Simulation summary

Calculations on monoclinic NiMnCl2Br2 (space group C2/m) with DFT-LDA yield a magnetic moment of 1.2 μB per atom.
With DFT (PBEsol), we obtain for Li2NbBiO6 (space group R-3) a lattice constant a of 5.209 Å, a lattice constant c of 14.30 Å, a density of 6.104 g/cm³, a mean distance to the nearest neighbour of 1.970 Å and a shortest distance between two atoms of 1.952 Å.
Calculations on trigonal ordered CaZnS1.5Se0.5(11-20) (space group P3m1) (film thickness 8.3 Å) with DFT (PBE) yield an ionization energy of 5.2 eV.
With DFT (PBEsol), we obtain for orthorhombic TiWO4(100) (space group Pmn21) (film thickness 4.3 Å) a calculated band gap of 0.0 eV.
Calculations on Bi_Mo in hexagonal ordered W0.5Mo0.5Se2 (space group P-6m2) (1-in-4 replacement) with PBE+D3(BJ) yield a substitution energy of 5.2 eV.
Calculations on hexagonal TiSiC2(10-10) (space group P63mc) (film thickness 14.0 Å) with DFT (PBEsol) yield an ionization energy of 4.9 eV.
Calculations on orthorhombic PdCo3 (space group Pmmm) with DFT (PBE) yield a density of states within about 0.2 eV of the Fermi level of 1.014 states/eV per atom, a spin polarisation near the Fermi level of -72.74 % and a largest spin moment on one atom of 1.831 μB.
Calculations on tetragonal CuZrSi2(100) (space group P4/nmm) (film thickness 3.7 Å) with DFT (PBEsol) yield a mean distance to the nearest neighbour of 2.364 Å, a distance between the film's outermost nuclei of 2.822 Å and a shortest distance between two atoms of 2.219 Å.
With DFT (PBEsol), we obtain for monoclinic ordered Hf0.5Zr0.5Se2 (space group P21/m) (remark: doubtful: it includes the strain energy of another functional's geometry) a formation energy of -1.3 eV per atom.
Calculations on a (001)-cut slab of Fe2MgO3 (≈13 Å thick, Fe → Co substitution at the outermost Fe sites) with PBE+D2 yield a magnetic moment of 1.1 μB per atom.
Calculations on tetragonal ZnNaP (space group P4/nmm) with SevenNet-l3i5+D3(BJ) (machine-learned potential) yield a volume of 18 Å³ per atom.
With r2SCAN+rVV10, we obtain for the (11-20) surface of O3-NaCoO2 (space group R-3m) (5.8 Å film) a calculated smallest direct gap of 0.626 eV.
Calculations on orthorhombic Hf2MgO5(010) (space group Cmcm) (film thickness 10.3 Å) with HSEsol yield a calculated smallest direct gap of 5.052 eV.
Calculations on GaN (space group P63mc) (under +4.5% of biaxial strain in the (0001) plane) with DFT (PBE) yield a lattice constant a of 3.364 Å and a lattice constant c of 5.145 Å. As measured, unstrained GaN (wurtzite, P63mc) has a = 3.19, c = 5.19 Å (300 K).
Calculations on orthorhombic GaSBr (space group Pmmn) with r2SCAN+D4 yield a calculated widest gap near the Fermi level of 1.698 eV and a calculated gap between filled and empty levels of 1.698 eV.
Calculations on tetragonal CoFeTaSc (space group P4mm) with DFT (PBE) yield a lattice constant a of 3.076 Å, a lattice constant c of 6.304 Å, a density of 9.486 g/cm³, a mean distance to the nearest neighbour of 2.642 Å and a shortest distance between two atoms of 2.587 Å.
With PET-OMAD-S (machine-learned potential), we obtain for D019 Rh3Mo(0001) (film thickness 8.7 Å) a surface energy of 2.4 J/m².
With DFT-LDA, we obtain for a (0001)-cut slab of niobium disilicide (NbSi2) (≈13 Å thick, Nb → Hf substitution at the outermost Nb sites) a calculated band gap of 0.0 eV.
Calculations on a two-dimensional (2D) nanosheet of WSeTe with DFT (r2SCAN) yield a mean in-plane Young's modulus of the sheet of 107.2 N/m.
With rev-vdW-DF2, we obtain for Co_Fe in hexagonal NbFeSe4 (space group P-6m2) (1-in-4 replacement) a lattice constant a of 3.398 Å, a lattice constant c of 12.16 Å, a mean distance from the doped site to its 6 nearest neighbours of 2.401 Å and a change in volume per atom of -0.018 %.
With CHGNet 0.3.0+D3(BJ) (machine-learned potential), we obtain for monoclinic BiSbSe3 (space group Cm) a volume of 26 Å³ per atom.
Calculations on monoclinic ordered MoS1.5Te0.5 (space group Cm) with rev-vdW-DF2 yield an electron effective mass of 0.62 electron masses.
Calculations on Zn_Sb in trigonal antimony triiodide (1-in-8 replacement) with r2SCAN+D3(BJ) yield a substitution energy of 0.3 eV.
Calculations on a two-dimensional (2D) nanosheet of MnCdBr2Cl2 with DFT (PBEsol) (remark: doubtful) yield a hole mass (harmonic mean over directions) of 1.865 m_e.